r2SCAN meta-GGA gives GaSi$_{3}$C$_{3}$N in R3m a net magnetic moment μ of 0.0 Bohr magnetons per atom.

r2SCAN meta-GGA gives TiNb$_{7}$N$_{12}$ in Pmm2 a D$_{calc}$ of 7.06 g/cm³, a signed distance to the hull of all other phases (positive above) of 82 meV/atom, an E$_{coh}$ of 6.49 eV per atom and a DOS at the Fermi level of 0.20 per eV per atom.

r2SCAN meta-GGA predicts that FeMoN$_{2}$ in P6$_{3}$/mmc has a D$_{calc}$ of 7.69 g/cm³, a signed distance to the hull of all other phases (positive above) of -15 meV/atom, an E$_{coh}$ of 5.37 eV per atom and a DOS at the Fermi level of 0.38 per eV per atom.

r²SCAN+rVV10 predicts that potassium bismuthate in R$\bar{3}$c (spin-unpolarized) has a D$_{calc}$ of 5.84 g/cm³ and an E$_{coh}$ of 3.72 eV per atom.

r²SCAN+rVV10 gives Ba2La8Al2O3Te2 in I4/mmm a D$_{calc}$ of 6.14 g/cm³, an E$_{coh}$ of 5.16 eV per atom and a DOS at the Fermi level of 0.777 per eV per atom.

r2SCAN meta-GGA gives ZnNi6O8 in Fm-3m a K$_{0}$ of 177 GPa.

r2SCAN meta-GGA gives Ta3V3Ni16Si7 in Fmm2 a largest atom-resolved magnetic moment of 1.69 μB, a saturation magnetic polarisation J$_{s}$ of 0.05 T, an absolute DOS spin polarization at E$_{F}$ of 3 % and a magnetic energy difference ΔE = E$_{other}$ − E$_{FM}$ (lowest-energy other order) of -36 meV per magnetic atom.

r²SCAN+rVV10 gives Mg12SbTe10I in Pmm2 a K$_{0}$ of 30 GPa.

r2SCAN meta-GGA predicts that Fe$_{8}$Pt in I4/mmm has a D$_{calc}$ of 9.69 g/cm³, a signed distance to the hull of all other phases (positive above) of 32 meV/atom, an E$_{coh}$ of 4.86 eV per atom and a DOS at the Fermi level of 0.54 per eV per atom.

HSE06 hybrid DFT gives Ge$_{3}$Te$_{2}$O$_{12}$ in P$\bar{6}$ a ΔH$_{f}$ of -1.2 eV per atom.

the study of adsorption in BEEF-vdW (on RPBE's structures) predicts that the (0001) surface of Zr3Sn2C2 in R-3m (slab: large) has a BEEF-vdW ensemble standard deviation of the CO adsorption energy of 0.16 eV.

r²SCAN+U gives MnInF$_{3}$ in Pm$\bar{3}$m a modulus of elasticity in shear of 26 GPa and an E of 71 GPa.

r2SCAN meta-GGA predicts that NiHf$_{3}$S$_{6}$ in Pnma has a cell volume per atom of 20 Å^3/atom.

r2SCAN meta-GGA predicts that a ($\bar{2}$12)-oriented Ba$_{8}$Bi$_{2}$O$_{11}$ surface in P$\bar{1}$ (remark: on (−212), with the saddle 0.08 eV below the gas) has an energy barrier for dissociating gaseous H$_{2}$ on the surface (r²SCAN) of 0 eV.

r²SCAN+rVV10 gives In$_{2}$SbTe in R3m a calculated direct gap E$_{g}$^dir of 0.32 eV.

r2SCAN meta-GGA predicts that a (01$\bar{1}$)-oriented Ag$_{15}$Ta$_{14}$O$_{42}$ surface in P$\bar{1}$ (remark: perhaps lowered by a distortion) has an E$_{surf}$ of 0.8 J/m^2.

r2SCAN meta-GGA gives HfSn$_{3}$O$_{8}$ in Pmn2$_{1}$ a D$_{calc}$ of 7.51 g/cm³, a signed distance to the hull of all other phases (positive above) of 11 meV/atom and an E$_{coh}$ of 5.58 eV per atom.

r²SCAN+rVV10 predicts that ordered InSb$_{0.25}$As$_{0.25}$P$_{0.5}$ in Pc has a K$_{0}$ of 61 GPa.

r²SCAN+U predicts that LiMnFeO$_{4}$ in P4$_{1}$22 has a calculated direct gap E$_{g}$^dir of 2.69 eV.

vdW-DF-cx gives Ca2NdN2Cl in P-3m1 a cell volume per atom of 18 Å^3/atom.

r2SCAN meta-GGA gives SrSiN2 in P21/c a ΔH$_{f}$ of -1.4 eV per atom.

r2SCAN meta-GGA gives the (110) surface of Cs2MgGeTe2S2 in P-421m a semilocal ionization energy of 3.30 eV and an EA (semi-local DFT) of 1.34 eV.

r²SCANh predicts that Ca$_{12}$SiC$_{23}$ in Pm has a net magnetic moment μ of 0.0 Bohr magnetons per atom.

r²SCAN+rVV10 gives Bi2RuSbO6(SeO4)2 in P-31c a ΔH$_{f}$ of -1.1 eV per atom.